Relaxed structures from a DFT study of an extra He atom in amorphous MoN

They can include metastable forms, forms that only their symmetry keeps from distorting, and reference structures, such as a clean host or a free molecule. Many lattices were held, and may come from another functional. Learned potentials proposed many of the starting structures, and made any amorphous part.

A cell of the glass with one added He atom (1 He, 56 Mo and 56 N atoms), relaxed in r2SCAN:
113
Lattice="10.9723 0.0821 -0.1936 0.0798 10.902 0.2271 -0.1949 0.2266 11.0005" pbc="T T T"
N 8.906 8.44 0.079
N 4.194 10.871 0.183
N 2.018 5.35 0.27
He 3.488 2.014 0.417
Mo 5.857 9.748 0.374
Mo 8.904 0.895 0.541
N 1.089 7.669 0.492
Mo 5.846 2.995 0.602
Mo 8.376 3.715 0.572
N 0.621 10.147 0.739
N 4.438 8.398 1.133
Mo 3.042 6.858 1.219
N 7.581 10.481 1.196
Mo 1.131 0.901 1.486
N 4.178 3.819 1.472
N 6.717 6.782 1.566
Mo 0.559 6.064 1.67
N 9.607 6.997 2.023
Mo 8.091 8.604 1.985
N 10.196 1.031 2.132
N 1.043 3.038 2.05
Mo 1.394 8.905 2.101
Mo 3.71 10.207 2.079
Mo 5.424 5.279 2.166
N 5.845 1.819 2.272
Mo 2.601 4.529 2.429
N 2.874 1.031 2.476
N 8.83 3.958 2.481
Mo 8.054 5.754 2.676
Mo 5.687 8.103 2.724
Mo 6.525 10.801 2.937
N 3.845 6.217 3.072
N 10.84 9.262 3.16
Mo 7.016 3.099 3.316
Mo 9.753 2.519 3.375
N 0.893 5.552 3.645
N 2.669 9.018 3.741
N 8.008 9.648 3.739
Mo 4.43 1.453 3.84
Mo 1.713 2.15 3.804
Mo 10.62 7.313 3.838
N 6.492 5.007 3.902
Mo 9.634 10.703 3.86
N 3.273 3.439 4.034
Mo 2.327 6.986 4.228
N 8.993 6.188 4.487
N 1.3 0.483 4.823
N 5.863 8.173 4.77
N 5.785 10.897 4.782
Mo 8.103 7.957 4.873
N 5.879 2.514 4.967
N 0.102 2.825 4.99
Mo 5.029 6.231 4.965
Mo 4.235 9.608 5.007
Mo 1.631 4.342 5.23
Mo 0.976 9.3 5.188
Mo 7.957 1.834 5.495
N 10.088 8.375 5.517
Mo 7.563 5.35 5.641
N 3.175 5.729 5.687
Mo 10.693 1.003 5.784
Mo 4.24 3.491 5.86
N 8.938 11.026 5.871
Mo 2.716 0.881 6.316
Mo 5.396 0.948 6.312
N 5.687 4.725 6.335
N 0.163 5.351 6.276
Mo 9.983 3.762 6.375
N 2.731 9.513 6.395
N 2.352 2.924 6.648
Mo 2.809 7.516 6.786
Mo 6.058 8.228 6.76
Mo 0.316 7.168 7.083
Mo 9.725 9.498 7.224
N 5.265 9.985 7.201
N 7.124 1.857 7.296
N 8.585 4.852 7.292
N 7.845 8.567 7.659
Mo 5.565 5.947 7.826
Mo 1.282 4.375 7.875
N 4.459 7.628 7.929
N 10.724 11.126 7.915
N 10.811 2.971 8.016
Mo 1.516 9.894 8.053
Mo 7.931 6.558 8.19
N 1.837 6.291 8.281
Mo 3.634 2.551 8.364
N 2.543 0.845 8.457
N 0.167 8.433 8.732
Mo 6.222 1.853 8.912
Mo 4.392 10.7 8.884
Mo 9.772 4.546 8.956
Mo 10.488 1.478 9.365
N 2.856 9.242 9.44
N 2.372 3.71 9.531
Mo 7.837 9.439 9.473
N 6.344 10.87 9.64
N 5.029 3.289 9.674
N 4.812 6.009 9.685
Mo 0.626 6.599 9.891
Mo 4.271 7.993 9.948
N 8.15 5.398 9.955
N 9.131 11.063 10.036
Mo 10.412 9.339 10.185
N 6.243 8.25 10.254
N 9.834 3.213 10.523
Mo 3.751 4.689 10.58
Mo 2.094 10.893 10.552
N 1.191 1.802 10.661
N 7.316 2.267 10.732
Mo 6.502 6.17 10.752
Mo 9.234 6.767 10.916
Mo 0.803 3.76 11

A cell of the glass with one added He atom (1 He, 56 Mo and 56 N atoms), relaxed in r2SCAN:
113
Lattice="10.9723 0.0821 -0.1936 0.0798 10.902 0.2271 -0.1949 0.2266 11.0005" pbc="T T T"
N 4.122 0.037 -0.023
N 8.912 8.44 0.087
N 2.018 5.359 0.228
Mo 5.837 9.747 0.383
N 1.084 7.673 0.494
Mo 8.904 0.874 0.565
Mo 5.838 2.935 0.629
Mo 8.376 3.707 0.574
N 0.66 10.157 0.722
N 4.405 8.419 1.148
Mo 3.053 6.84 1.209
N 7.562 10.471 1.186
Mo 1.158 0.919 1.482
N 4.142 3.724 1.455
N 6.685 6.762 1.572
Mo 0.569 6.063 1.659
N 9.611 6.991 2.021
Mo 8.091 8.604 1.988
N 10.22 1.027 2.13
N 1.017 3.037 2.065
Mo 5.409 5.231 2.148
Mo 1.409 8.911 2.097
Mo 3.733 10.252 2.087
N 5.867 1.813 2.31
Mo 2.609 4.497 2.412
N 2.891 1.075 2.469
N 8.841 3.963 2.479
Mo 8.047 5.753 2.663
Mo 5.678 8.093 2.725
Mo 6.529 10.797 2.946
N 3.846 6.181 3.06
N 10.85 9.256 3.146
Mo 7.034 3.111 3.347
Mo 9.768 2.521 3.365
N 0.907 5.556 3.63
N 2.69 9.024 3.72
N 8.01 9.652 3.737
Mo 1.71 2.159 3.816
Mo 10.628 7.308 3.829
Mo 9.642 10.7 3.847
Mo 4.429 1.457 3.855
N 6.496 5.019 3.899
N 3.273 3.441 4.038
Mo 2.338 6.99 4.209
N 8.99 6.19 4.474
N 1.297 0.476 4.81
N 5.864 8.175 4.761
N 5.79 10.902 4.79
Mo 8.122 7.969 4.868
N 5.874 2.524 4.98
N 0.098 2.824 5.003
Mo 5.02 6.23 4.953
Mo 4.237 9.614 5.002
Mo 1.63 4.348 5.224
Mo 0.978 9.297 5.178
Mo 7.963 1.821 5.519
N 10.096 8.379 5.51
Mo 7.554 5.399 5.652
N 3.169 5.728 5.682
Mo 10.697 0.993 5.784
Mo 4.239 3.509 5.87
N 8.948 11.013 5.861
Mo 2.709 0.885 6.298
Mo 5.394 0.953 6.32
N 5.693 4.745 6.338
N 0.156 5.36 6.253
Mo 9.97 3.764 6.378
N 2.725 9.514 6.385
N 2.343 2.932 6.639
Mo 6.058 8.236 6.748
Mo 2.81 7.515 6.778
Mo 0.306 7.169 7.082
Mo 9.724 9.489 7.231
N 5.247 9.99 7.186
N 7.126 1.777 7.306
N 8.626 4.923 7.276
N 7.823 8.62 7.661
Mo 5.561 5.997 7.809
Mo 1.274 4.387 7.864
N 4.445 7.663 7.93
N 10.733 11.12 7.92
N 10.802 2.979 8.017
Mo 1.53 9.887 8.053
Mo 7.968 6.617 8.191
N 1.836 6.297 8.267
N 2.536 0.833 8.432
Mo 3.619 2.531 8.356
He 6.862 3.905 8.51
N 0.183 8.441 8.743
Mo 6.22 1.819 8.943
Mo 4.383 10.679 8.877
Mo 9.784 4.568 8.957
Mo 10.507 1.486 9.374
N 2.357 3.718 9.504
N 2.857 9.253 9.469
Mo 7.84 9.45 9.492
N 6.32 10.847 9.624
N 4.817 5.961 9.673
N 4.89 3.109 9.792
N 8.145 5.413 9.94
Mo 0.613 6.605 9.876
Mo 4.277 7.98 9.941
N 9.145 11.074 10.051
Mo 10.419 9.34 10.194
N 6.24 8.244 10.262
N 9.833 3.224 10.518
Mo 2.118 10.934 10.549
Mo 3.735 4.665 10.59
N 1.228 1.837 10.668
N 7.318 2.244 10.751
Mo 6.493 6.161 10.757
Mo 9.223 6.769 10.928
Mo 0.803 3.769 11.011

A cell of the glass with one added He atom (1 He, 56 Mo and 56 N atoms), relaxed in r2SCAN:
113
Lattice="10.7448 -0.1602 0.0032 -0.1584 11.0033 0.1257 0.0035 0.1262 10.7966" pbc="T T T"
N 1.961 3.952 0.117
N 4.267 9.157 0.111
Mo 5.968 5.677 0.409
Mo 0.03 8.629 0.486
N 2.001 0.083 0.6
N 7.708 2.048 0.803
N 10.229 2.507 0.818
N 2.001 8.26 0.761
N 7.941 5.394 0.895
Mo 8.544 9.959 0.899
N 5.717 3.763 0.952
N 4.7 0.223 1.24
Mo 0.198 0.835 1.213
Mo 3.706 3.773 1.243
N 4.13 5.956 1.214
Mo 5.915 9.527 1.474
Mo 5.79 1.856 1.594
Mo 0.822 3.755 1.841
N 6.171 7.537 1.815
Mo 3.166 9.707 1.808
N 9.222 8.351 1.902
N 0.961 5.743 1.962
Mo 2.63 6.795 2.18
N 9.142 0.092 2.337
Mo 2.748 1.28 2.293
Mo 8.937 2.345 2.45
Mo 10.267 6.784 2.675
Mo 8.008 4.971 2.813
N 1.018 0.217 3.004
N 4.174 2.562 3.039
Mo 5.347 6.213 3.135
Mo 7.665 7.796 3.245
N 6.969 1.736 3.255
N 2.947 8.42 3.277
Mo 10.226 9.556 3.392
Mo 7.2 10.725 3.573
N 3.417 10.848 3.705
Mo 0.475 1.984 3.932
N 1.091 3.895 3.912
Mo 3.031 4.008 3.86
N 6.397 4.636 3.93
N 3.345 5.978 4.009
Mo 5.199 0.994 4.169
Mo 4.646 9.284 4.278
Mo 9.986 4.432 4.4
N 9.37 2.361 4.538
N 0.143 6.378 4.545
N 6.052 7.586 4.537
N 8.451 9.191 4.558
Mo 7.454 3.041 4.782
Mo 1.814 7.539 4.787
Mo 1.912 0.145 4.902
N 0.837 9.326 5.084
Mo 7.232 5.952 5.33
N 6.175 10.478 5.325
Mo 10 7.836 5.396
N 5.712 2.345 5.61
N 3.53 0.862 5.891
N 0.986 1.776 5.929
N 3.312 3.596 5.858
N 3.664 8.295 5.87
Mo 3.525 5.603 5.988
Mo 9.69 1.166 6.335
N 5.415 5.753 6.369
N 10.519 4.28 6.481
Mo 7.719 9.671 6.593
N 8.125 2.513 6.68
Mo 5.571 7.797 6.734
Mo 4.163 10.155 6.708
Mo 6.762 0.948 6.792
N 0.864 7.419 6.799
Mo 1.56 3.584 6.885
N 8.333 5.594 6.854
Mo 4.454 2.32 7.091
He 6.537 3.954 7.198
N 9.367 8.595 7.238
Mo 0.592 9.521 7.272
Mo 2.279 0.787 7.603
N 8.471 0.221 7.709
Mo 2.801 7.426 7.702
N 5.925 9.875 7.693
N 0.206 0.423 7.802
Mo 0.602 5.729 7.862
Mo 8.095 7.178 7.879
N 2.619 9.643 7.909
Mo 9.251 3.54 7.977
N 4.466 3.901 8.327
Mo 5.217 5.801 8.459
N 5.984 1.565 8.634
N 1.794 2.657 8.608
N 4.665 7.788 8.679
Mo 9.359 9.944 9.049
Mo 10.688 1.681 9.111
Mo 2.753 4.665 9.1
N 7.616 3.565 9.196
N 3.43 0.615 9.287
Mo 6.478 8.73 9.293
N 9.978 5.116 9.397
N 1.952 6.575 9.404
N 6.847 6.565 9.449
N 0.463 9.228 9.379
Mo 7.839 1.553 9.69
Mo 5.701 3.325 9.784
N 8.437 8.398 9.855
Mo 2.337 9.863 9.982
Mo 5.183 0.307 10.11
N 9.58 0.479 10.318
Mo 3.579 7.357 10.313
Mo 2.438 2.046 10.516
Mo 8.995 6.587 10.463
N 6.843 10.411 10.508
Mo 8.878 3.831 10.794
Mo 0.592 6.056 10.832

A cell of the glass after its guest was taken out (56 Mo and 56 N atoms), relaxed in r2SCAN:
112
Lattice="10.7448 -0.1602 0.0032 -0.1584 11.0033 0.1257 0.0035 0.1262 10.7966" pbc="T T T"
Mo 8.92 3.683 0.046
N 2.089 3.986 0.086
Mo 5.951 5.683 0.445
Mo 0.069 8.645 0.518
N 2.096 0.15 0.588
N 10.333 2.445 0.722
N 2.058 8.298 0.737
N 5.79 3.71 0.783
N 7.79 2.062 0.85
N 7.924 5.343 0.945
Mo 8.533 9.901 0.924
N 4.788 0.205 1.217
Mo 0.223 0.765 1.214
Mo 3.812 3.824 1.184
N 4.125 5.982 1.184
Mo 5.933 9.474 1.469
Mo 5.858 1.851 1.595
Mo 0.909 3.706 1.756
N 6.186 7.479 1.837
Mo 3.196 9.741 1.802
N 9.229 8.284 1.872
N 1 5.708 1.963
Mo 2.637 6.827 2.136
N 9.198 0.05 2.335
Mo 2.786 1.282 2.268
Mo 9.05 2.292 2.457
Mo 10.325 6.778 2.679
Mo 8.06 4.93 2.837
N 4.277 2.577 2.919
N 1.091 0.164 2.989
N 7.045 1.706 3.247
Mo 5.354 6.19 3.21
Mo 7.706 7.754 3.265
N 3.031 8.422 3.271
Mo 10.277 9.526 3.367
Mo 7.242 10.693 3.551
N 3.473 10.896 3.737
N 1.096 3.861 3.766
Mo 0.534 1.962 3.924
Mo 3.083 3.855 3.918
N 6.448 4.628 3.945
N 3.27 5.895 3.894
Mo 5.258 1.058 4.177
Mo 4.69 9.339 4.295
Mo 10.081 4.433 4.41
N 0.216 6.376 4.54
N 9.421 2.334 4.581
N 6.127 7.562 4.572
N 8.486 9.185 4.555
Mo 1.824 7.616 4.75
Mo 7.472 3.028 4.799
Mo 1.985 0.128 4.899
N 0.777 9.397 5.114
N 6.228 10.547 5.328
Mo 7.256 5.889 5.419
Mo 10.017 7.822 5.388
N 5.715 2.456 5.633
Mo 3.617 5.646 5.825
N 0.945 1.667 5.916
N 2.496 4.006 5.867
N 3.692 8.317 5.868
N 3.567 0.918 6.001
N 5.469 5.741 6.378
Mo 4.009 2.833 6.48
N 10.296 4.479 6.478
Mo 9.689 1.328 6.552
Mo 7.701 9.695 6.617
N 8.024 2.63 6.742
Mo 5.628 7.815 6.732
Mo 4.148 10.145 6.742
Mo 6.808 1.016 6.784
N 0.874 7.435 6.8
Mo 1.05 3.432 7.08
N 8.116 5.452 7.087
N 9.361 8.611 7.221
Mo 0.6 9.49 7.363
Mo 2.219 0.789 7.643
Mo 2.803 7.307 7.622
N 5.897 9.847 7.699
N 8.453 0.225 7.787
N 0.199 0.431 7.894
Mo 0.495 5.78 7.932
Mo 8.093 7.195 7.911
N 2.633 9.604 7.918
Mo 9.112 3.688 8.015
N 4.478 3.851 8.118
Mo 5.247 5.732 8.405
N 4.652 7.708 8.623
N 6.043 1.512 8.65
N 1.725 2.651 8.75
Mo 2.747 4.637 9.018
Mo 9.376 9.89 9.06
N 3.48 0.634 9.192
Mo 10.664 1.681 9.276
N 7.538 3.565 9.341
Mo 6.45 8.684 9.297
N 9.908 5.213 9.428
N 1.931 6.553 9.383
N 0.484 9.141 9.399
N 6.811 6.537 9.5
Mo 7.823 1.54 9.735
Mo 5.581 3.219 9.668
N 8.407 8.343 9.798
Mo 2.36 9.876 9.967
Mo 5.191 0.263 10.055
N 9.531 0.408 10.344
Mo 3.555 7.349 10.27
Mo 2.653 2.1 10.504
N 6.848 10.361 10.518
Mo 8.969 6.607 10.581
Mo 0.59 6.065 10.841
N 4.28 9.28 10.866

A cell of the glass with one added He atom (1 He, 56 Mo and 56 N atoms), relaxed in r2SCAN:
113
Lattice="10.7086 -0.1 0.0716 -0.1026 10.9408 0.0457 0.0728 0.0452 10.838" pbc="T T T"
Mo 0.046 10.557 0.049
Mo 5.54 8.094 0.088
He 4.576 5.604 0.314
N 1.708 2.472 0.462
Mo 2.93 4.046 0.527
Mo 10.391 4.848 0.566
N 2.012 10.697 0.736
Mo 1.895 6.854 0.83
Mo 7.794 2.779 0.936
Mo 8.033 -0.07 1.037
Mo 10.455 2.068 1.044
N 6.326 1.29 1.135
N 3.643 8.095 1.051
N 8.451 4.777 1.547
N 6.248 6.569 1.528
N 6.163 9.544 1.613
Mo 7.667 8.13 1.673
N 3.984 2.745 1.82
Mo 2.465 1.302 2.029
N 0.37 3.937 2.016
N 3.121 5.666 1.995
N 0.373 6.429 2.042
Mo 10.338 8.175 2.05
N 8.822 1.484 2.233
Mo 2.697 9.332 2.439
N 8.733 9.701 2.638
N 6.634 3.34 2.745
Mo 4.595 6.87 2.73
N 4.007 0.049 2.752
N 0.692 9.677 2.782
Mo 6.885 5.228 2.962
N 8.719 7.004 2.993
Mo 10.295 0.214 3.093
Mo 5.378 1.757 3.077
Mo 9.696 5.131 3.157
Mo 3.83 4.183 3.333
Mo 2.087 6.659 3.621
N 1.405 1.04 3.729
Mo 0.913 3.058 3.681
Mo 5.315 9.731 3.711
Mo 7.852 2.128 3.937
N 6.659 0.403 4.041
N 9.547 3.343 4.114
N 2.054 4.625 4.329
N 6.58 8.318 4.483
N 3.969 6.568 4.617
Mo 8.065 9.84 4.641
Mo 3.119 0.325 4.689
Mo 1.045 9.068 4.664
N 9.236 0.695 4.832
N 4.98 3.108 4.845
N 7.109 5.341 4.966
N 9.767 5.838 5.052
Mo 8.218 7.297 5.092
Mo 3.596 8.421 5.13
N 9.739 8.676 5.127
Mo 5.176 5.172 5.42
Mo 3.055 3.217 5.562
Mo 8.543 4.069 5.648
Mo 0.326 0.875 5.655
Mo 5.823 1.298 5.694
Mo 0.754 5.444 5.683
N 1.449 7.33 5.722
N 1.103 2.634 5.791
N 7.422 2.443 5.968
N 1.547 10.392 6.128
N 3.865 1.227 6.42
Mo 6.079 9.056 6.403
Mo 8.254 0.524 6.741
N 3.898 4.473 6.984
N 5.485 6.733 7.006
N 8.451 6.829 7.018
N 4.06 9.159 6.957
Mo 9.112 8.917 7.064
N 6.387 0.003 7.337
Mo 2.052 8.607 7.335
N 10.073 1.31 7.547
Mo 0.364 3.408 7.467
N 9.067 3.807 7.633
N 0.483 5.521 7.708
N 0.066 8.646 8.046
Mo 4.365 0.022 8.06
Mo 4.085 2.61 8.136
Mo 0.398 10.691 8.069
N 6.055 3.044 8.202
Mo 5.5 5.09 8.264
N 2.657 6.795 8.337
Mo 7.087 7.499 8.306
Mo 2.326 4.76 8.384
Mo 9.17 5.658 8.352
N 1.925 2.613 8.505
Mo 4.356 7.748 8.453
N 2.285 10.435 8.72
Mo 7.641 3.468 9.124
Mo 7.182 10.187 9.112
Mo 0.806 7.048 9.242
Mo 9.447 1.387 9.453
N 4.074 4.157 9.597
N 5.746 6.592 9.593
N 4.515 1.213 9.736
N 4.41 9.399 9.689
Mo 2.471 1.282 9.865
N 9.463 6.324 10.235
N 8.845 10.461 10.164
N 1.513 5.219 10.315
N 9.477 3.204 10.399
Mo 9.041 8.375 10.415
Mo 2.498 9.12 10.403
Mo 7.439 5.983 10.701
N 6.588 4.126 10.823
Mo 5.567 10.735 10.784
Mo 5.111 2.824 10.865
N 0.402 8.464 10.87

A cell of the glass after its guest was taken out (56 Mo and 56 N atoms), relaxed in r2SCAN:
112
Lattice="10.7086 -0.1 0.0716 -0.1026 10.9408 0.0457 0.0728 0.0452 10.838" pbc="T T T"
Mo 5.527 8.165 0.075
N 1.818 2.471 0.455
Mo 10.427 4.946 0.55
Mo 3.016 4.113 0.614
N 2.109 10.617 0.77
Mo 7.882 2.829 0.944
Mo 1.975 6.861 0.88
Mo 8.098 -0.064 0.971
Mo 10.581 2.044 0.992
N 6.396 1.339 1.098
N 3.73 8.164 1.118
N 8.509 4.775 1.543
N 6.263 9.65 1.51
N 6.184 6.631 1.579
Mo 7.654 8.161 1.664
N 4.048 2.74 1.833
Mo 2.507 1.266 2.026
N 0.383 3.933 2.015
N 3.275 5.75 2.039
N 0.391 6.465 2.05
Mo 10.323 8.201 2.007
N 8.887 1.459 2.172
Mo 2.726 9.372 2.439
N 8.755 9.693 2.635
N 4.11 0.106 2.682
N 6.826 3.389 2.811
N 0.716 9.653 2.801
Mo 4.648 7.12 2.891
Mo 10.37 0.211 3.019
Mo 7.057 5.373 2.968
N 8.593 6.883 2.996
Mo 5.5 1.808 3.056
Mo 9.767 5.069 3.162
Mo 3.807 4.185 3.328
Mo 2.147 6.723 3.638
N 1.456 1.032 3.733
Mo 0.982 3.034 3.682
Mo 5.306 9.756 3.687
Mo 7.949 2.055 3.897
N 6.714 0.383 4.018
N 9.619 3.274 4.12
N 2.057 4.643 4.354
N 6.43 8.225 4.423
Mo 3.255 0.373 4.62
Mo 7.992 9.775 4.647
N 3.989 6.727 4.733
Mo 0.758 9.001 4.674
N 9.368 0.571 4.835
N 4.97 3.171 4.795
N 7.036 5.184 4.999
Mo 8.04 7.137 5.01
N 9.578 8.48 5.032
N 9.764 5.792 5.07
Mo 3.311 8.594 5.197
Mo 5.115 5.215 5.491
Mo 5.814 1.359 5.621
Mo 3.062 3.218 5.577
Mo 8.611 4.007 5.648
Mo 0.441 0.715 5.749
Mo 0.765 5.485 5.687
N 1.459 7.388 5.722
N 1.147 2.529 5.805
N 7.352 2.516 5.937
N 1.821 10.222 5.916
N 3.913 1.235 6.415
Mo 5.929 8.957 6.363
Mo 8.379 0.796 6.583
N 3.911 4.473 7.008
N 8.309 6.724 6.993
Mo 8.969 8.762 6.989
N 5.403 6.714 7.068
N 3.988 9.213 7.061
N 6.439 10.845 7.12
Mo 0.408 3.384 7.458
Mo 1.855 8.774 7.517
N 10.179 1.313 7.569
N 9.071 3.784 7.634
N 0.466 5.469 7.722
Mo 4.113 2.59 8.133
N 10.618 8.244 8.111
Mo 4.571 10.922 8.066
N 6.057 3.067 8.26
Mo 5.451 5.105 8.338
Mo 9.145 5.642 8.334
N 2.562 6.882 8.317
Mo 6.995 7.46 8.327
Mo 10.365 10.363 8.291
Mo 2.334 4.81 8.381
N 1.966 2.61 8.498
Mo 4.28 7.812 8.53
Mo 7.243 10.202 8.908
N 1.56 10.413 9.019
Mo 7.664 3.473 9.154
Mo 0.712 6.909 9.319
Mo 9.438 1.542 9.472
N 4.068 4.183 9.638
N 4.43 1.212 9.725
N 5.641 6.583 9.695
N 4.37 9.511 9.704
Mo 2.401 1.248 9.818
N 8.914 10.524 10.047
N 9.375 6.33 10.229
Mo 9.07 8.4 10.334
N 9.57 3.322 10.429
N 1.604 5.179 10.355
Mo 2.487 9.052 10.377
Mo 7.372 6.039 10.746
Mo 5.64 10.844 10.701
Mo 0.22 10.514 10.831
Mo 5.156 2.885 10.854
N 6.634 4.16 10.869
N 0.402 8.382 10.87

A cell of the glass after its guest was taken out (56 Mo and 56 N atoms), relaxed in r2SCAN:
112
Lattice="10.7086 -0.1 0.0716 -0.1026 10.9408 0.0457 0.0728 0.0452 10.838" pbc="T T T"
Mo 5.49 8.107 0.09
N 1.762 2.482 0.486
Mo 10.406 4.882 0.519
Mo 3.003 4.08 0.557
Mo 1.957 6.813 0.846
N 2.09 10.679 0.795
Mo 7.829 2.791 0.916
Mo 8.049 -0.063 1.035
Mo 10.526 2.024 1.02
N 6.353 1.298 1.119
N 3.716 8.121 1.162
N 8.477 4.761 1.546
N 6.225 6.558 1.53
N 6.196 9.577 1.584
Mo 7.649 8.131 1.654
N 4.027 2.745 1.814
N 0.358 3.955 1.989
N 3.238 5.678 1.961
N 0.377 6.461 1.996
Mo 10.33 8.213 2.008
Mo 2.492 1.314 2.06
N 8.848 1.486 2.21
Mo 2.69 9.347 2.493
N 8.73 9.706 2.631
N 6.665 3.345 2.745
N 4.011 0.053 2.8
Mo 4.622 6.942 2.771
N 0.689 9.661 2.828
Mo 10.327 0.216 3.049
Mo 6.931 5.24 2.951
N 8.711 7 2.957
Mo 5.406 1.76 3.074
Mo 9.726 5.136 3.138
Mo 3.89 4.196 3.328
Mo 2.118 6.66 3.616
Mo 0.942 3.094 3.651
Mo 5.316 9.739 3.749
N 1.433 1.057 3.75
Mo 7.876 2.121 3.908
N 6.689 0.396 4.025
N 9.569 3.335 4.093
N 2.101 4.638 4.304
N 6.539 8.278 4.474
N 3.985 6.587 4.637
Mo 8.039 9.814 4.643
Mo 3.125 0.313 4.745
Mo 1 9.095 4.724
N 9.243 0.672 4.8
N 5.011 3.12 4.837
N 7.105 5.277 4.962
N 9.772 5.835 5.035
Mo 8.177 7.251 5.043
N 9.694 8.619 5.108
Mo 3.538 8.424 5.201
Mo 3.087 3.228 5.544
Mo 5.181 5.179 5.456
Mo 0.327 0.949 5.609
Mo 8.58 4.056 5.634
Mo 5.833 1.312 5.66
Mo 0.758 5.426 5.661
N 1.45 7.335 5.712
N 1.108 2.704 5.772
N 7.432 2.45 5.952
N 1.469 10.435 6.203
N 3.906 1.236 6.435
Mo 6.005 9.042 6.411
Mo 8.296 0.611 6.7
N 3.911 4.46 6.99
N 5.44 6.737 7.028
N 8.364 6.785 6.984
Mo 9.036 8.86 7.05
N 3.963 9.216 7.024
N 6.458 -0.015 7.297
Mo 1.962 8.57 7.373
N 10.074 1.367 7.52
Mo 0.379 3.419 7.467
N 9.066 3.825 7.623
N 0.486 5.502 7.691
Mo 0.09 10.56 7.935
Mo 4.577 -0.002 8.022
N -0.004 8.448 8
Mo 4.103 2.6 8.134
N 6.059 3.042 8.245
Mo 5.481 5.1 8.299
Mo 9.158 5.674 8.336
N 2.626 6.794 8.321
Mo 7.038 7.467 8.318
Mo 2.334 4.766 8.38
N 1.939 2.616 8.51
Mo 4.313 7.781 8.495
Mo 7.665 3.472 9.119
Mo 7.243 10.194 9.102
N 1.758 10.388 9.076
Mo 0.759 6.966 9.271
Mo 9.465 1.433 9.434
N 4.089 4.191 9.614
N 4.459 1.194 9.715
N 5.672 6.574 9.653
N 4.357 9.462 9.705
Mo 2.433 1.3 9.872
N 9.425 6.327 10.238
N 8.904 10.505 10.188
N 1.556 5.163 10.328
N 9.528 3.221 10.399
Mo 9.045 8.378 10.35
Mo 2.502 9.055 10.47
Mo 7.398 6.01 10.712
Mo 0.255 10.577 10.692
Mo 5.149 2.834 10.836
N 6.619 4.139 10.822
N 0.389 8.426 10.848
Mo 5.582 10.771 10.757

A cell of the glass with one added He atom (1 He, 56 Mo and 56 N atoms), relaxed in r2SCAN:
113
Lattice="10.7086 -0.1 0.0716 -0.1026 10.9408 0.0457 0.0728 0.0452 10.838" pbc="T T T"
N 6.341 4.058 0.102
Mo 5.665 8.272 0.13
N 0.382 8.423 0.059
Mo 5.05 2.634 0.152
N 1.7 2.458 0.469
Mo 2.941 4.059 0.573
N 2.009 10.722 0.626
He 4.517 10.776 0.633
Mo 10.386 4.869 0.655
Mo 1.943 6.918 0.812
Mo 10.471 2.033 0.996
Mo 7.755 2.781 1
N 3.649 8.22 0.979
N 6.28 1.305 1.228
Mo 7.69 10.811 1.209
N 8.475 4.721 1.565
N 6.21 6.532 1.587
Mo 7.68 8.078 1.799
N 6.174 9.464 1.753
N 3.905 2.77 1.926
N 3.212 5.687 1.913
Mo 2.421 1.245 2.037
N 0.402 3.87 2.024
N 0.442 6.372 2.066
Mo 10.343 8.079 2.075
N 8.751 1.443 2.246
Mo 2.681 9.364 2.424
Mo 4.621 6.938 2.732
N 8.735 9.639 2.707
N 0.691 9.661 2.701
N 3.983 0.052 2.8
N 6.721 3.328 2.878
Mo 10.269 0.192 3
Mo 6.979 5.237 3.013
N 8.732 6.862 3.049
Mo 5.42 1.754 3.086
Mo 9.735 5.04 3.212
Mo 3.86 4.265 3.388
Mo 2.099 6.626 3.574
Mo 0.905 3.018 3.711
Mo 5.282 9.681 3.719
N 1.317 0.999 3.757
N 6.64 0.323 4.039
Mo 7.896 2.008 4.072
N 9.546 3.247 4.146
N 2.036 4.613 4.29
N 6.56 8.169 4.354
N 3.998 6.495 4.588
Mo 0.966 9.055 4.615
Mo 3.048 0.328 4.678
Mo 8.022 9.763 4.66
N 9.279 0.56 4.887
N 4.958 3.091 4.859
N 7.102 5.212 5.032
N 9.76 5.734 5.132
Mo 8.205 7.202 5.096
Mo 3.487 8.378 5.087
N 9.692 8.623 5.152
Mo 5.157 5.109 5.473
Mo 3.036 3.235 5.58
Mo 0.35 0.873 5.746
Mo 5.637 1.15 5.662
Mo 8.514 3.959 5.686
Mo 0.78 5.455 5.699
N 1.488 7.334 5.68
N 1.049 2.688 5.812
N 1.534 10.34 6.06
N 7.394 2.226 6.19
Mo 6.002 8.788 6.232
N 3.709 1.258 6.389
Mo 8.554 0.363 6.925
N 4.027 9.132 6.908
N 3.814 4.612 6.975
N 8.344 6.764 7.044
N 5.555 6.817 7.05
Mo 9.025 8.774 7.145
N 6.35 10.649 7.173
Mo 2.03 8.702 7.366
Mo 0.373 3.454 7.508
N 10.215 1.325 7.728
N 9.052 3.827 7.676
N 0.501 5.584 7.722
Mo 4.497 0.047 7.938
N 6.134 3.525 8.027
N 0.033 8.685 8.041
Mo 6.595 1.633 8.083
Mo 3.98 2.733 8.118
Mo 2.323 4.867 8.438
Mo 5.349 5.197 8.365
Mo 9.225 5.692 8.373
N 2.675 6.902 8.401
Mo 0.382 10.688 8.376
N 1.959 2.66 8.512
Mo 7.07 7.323 8.486
Mo 4.392 7.857 8.498
N 2.383 10.544 8.655
Mo 6.961 9.888 9.061
Mo 0.821 7.107 9.264
Mo 7.745 3.643 9.388
Mo 9.033 1.194 9.479
N 4.694 1.391 9.524
N 4.866 9.535 9.544
N 4.016 4.223 9.649
N 5.568 6.63 9.8
Mo 2.599 1.35 9.914
N 1.517 5.269 10.35
N 9.449 6.307 10.251
Mo 2.576 9.167 10.265
N 8.545 10.335 10.309
N 9.476 3.071 10.387
Mo 8.976 8.307 10.537
Mo 7.351 5.921 10.797
Mo 0.096 10.552 10.813
